DFT results

1. low quartz (SiO2), complex formed by a substitutional N impurity at the O site and a Li interstitial (N_O–Li_i), net spin 1 μB at charge +1 and 0 μB at charge 0: DD-r2SCAN (remark: such barriers missed their lab check, and real ones can be far lower) classical barrier for hole capture at charge state 0 (configuration-coordinate diagram) 1.47 eV, ΔEb for h⁺ capture (Marcus), initial charge state 0 1.25 eV
2. amorphous In-Ga-Zn oxide (In:Ga:Zn = 2:1:1), In atom (with a share of the trapped electrons; neighbours O at 2.10, 2.13, 2.25 and 2.35 Å; nearest metal Ga at 2.65 Å; 1.73 Å from the defect) at an O vacancy with one H 2.6 Å away (charge -1; as H on metal; the missing O was bonded to 1 In, 1 Ga and 2 Zn; the metals nearest to the vacant site are Ga at 1.6 Å, In at 1.7 Å, Zn at 2.2 Å, Zn at 2.3 Å and Zn at 3.6 Å): r2SCAN (remark: such values missed their lab check, which had only other elements; a learned potential made the glass; metals trap two of the electrons, and in HSE06 such forms are almost never as stable as charge +1; the sign means little, as η is near 1) ¹¹⁵In nuclear quadrupole coupling constant (C_Q) -244 MHz, quadrupolar asymmetry parameter ηQ 0.96